Computed values

Ta3Nb4Co6 (space group R-3m, #166) was studied in r2SCAN meta-GGA, where its hydrostatic bulk modulus equals 161 GPa.
Within HSE06 hybrid DFT, SrPt2InSb (space group P21/m, #11) is found to have a theoretical band gap of 0.00 eV.